Simulation summary

* KGdO₂ (No. 166): PBEsol density 4.945 g/cm³, mean distance to the nearest neighbour 2.350 Å, lattice constant a 3.542 Å, lattice constant c 21.18 Å, mean distance from the K site to its 2 nearest neighbours 2.418 Å; vs observed: density = 5.65 g/cm³ (α-NaFeO2 type, powder, directly measured, not X-ray density), a = 3.51, c = 18.62 Å (α-NaFeO2 type, X-ray powder diffraction)
* TiW₂B₂ (No. 127): r2SCAN density 12.90 g/cm³, mean distance to the nearest neighbour 2.185 Å, lattice constant a 5.973 Å, lattice constant c 3.154 Å, mean distance from the Ti site to its 4 nearest neighbours 2.413 Å
* InGa3N3As (P3m1): r2SCAN density 6.129 g/cm³, mean distance to the nearest neighbour 2.043 Å, lattice constant a 3.459 Å, lattice constant c 11.53 Å, mean distance from the N site to its 4 nearest neighbours 2.074 Å
* SnIrMnTi (No. 216): r2SCAN density 11.56 g/cm³, mean distance to the nearest neighbour 2.682 Å, lattice constant a 6.195 Å, mean distance from the Ir site to its 8 nearest neighbours 2.682 Å
* Ag (Fm-3m), -0.75% biaxial strain in the (110) plane: r2SCAN density 10.44 g/cm³, mean distance to the nearest neighbour 2.881 Å, shortest distance from Ag to its first shell of neighbours 2.881 Å, longest distance from Ag to its first shell of neighbours 2.925 Å, strain normal to the (110) plane 0.766 %; vs observed: unstrained Ag (Fm-3m): density = 10.5 g/cm³ (pure)
* Zr₃HfN₄ (No. 221): r2SCAN density 8.836 g/cm³, mean distance to the nearest neighbour 2.285 Å, lattice constant a 4.571 Å, mean distance from the Zr site to its 6 nearest neighbours 2.285 Å
* AlGa₄P₂N₂Sb (No. 44): r2SCAN density 4.955 g/cm³, mean distance to the nearest neighbour 2.114 Å, lattice constant a 3.628 Å, lattice constant b 18.19 Å, lattice constant c 5.257 Å, mean distance from P to its 4 nearest neighbours 2.351 Å
* Pd₂VHfSi₄ (No. 123): r2SCAN density 8.053 g/cm³, mean distance to the nearest neighbour 2.604 Å, lattice constant a 4.161 Å, lattice constant c 6.604 Å, mean distance from the Hf site to its 14 nearest neighbours 2.897 Å
* IrRuNbMg (No. 216): r2SCAN density 11.20 g/cm³, mean distance to the nearest neighbour 2.704 Å, lattice constant a 6.244 Å, mean distance from the Nb site to its 8 nearest neighbours 2.704 Å
* Co₂Ru₃Nb (No. 187): r2SCAN density 10.55 g/cm³, mean distance to the nearest neighbour 2.575 Å, lattice constant a 2.702 Å, lattice constant c 12.80 Å, mean distance from the Nb site to its 12 nearest neighbours 2.763 Å
* germanium monosulfide (GeS) (No. 166): r2SCAN+rVV10 density 4.096 g/cm³, mean distance to the nearest neighbour 2.418 Å, lattice constant a 3.607 Å, lattice constant c 22.59 Å, mean distance from the S site to its 3 nearest neighbours 2.418 Å; vs observed: GeS (amorphous): density = 3.31 g/cm³
* AuZnV₆ (No. 200): r2SCAN density 8.558 g/cm³, mean distance to the nearest neighbour 2.446 Å, lattice constant a 4.794 Å, mean distance from the Zn site to its 12 nearest neighbours 2.674 Å